Pt4AcCe2 in No. 71; r²SCAN; states at the Fermi level per eV per atom of its element (Ce 5d): 0.62; states at the Fermi level per eV per atom of its element (Ce 4f): 2.76; states at the Fermi level per eV per atom of its element (Ac 6d): 0.79; states at the Fermi level per eV per atom of its element (Ac 5f): 0.10; states at the Fermi level per eV per atom of its element (Pt 5d): 0.20
IrMg2La in No. 63; r²SCAN; states at the Fermi level per eV per atom of its element (La 5d): 1.11; states at the Fermi level per eV per atom of its element (La 4f): 0.15; states at the Fermi level per eV per atom of its element (Ir 5d): 0.50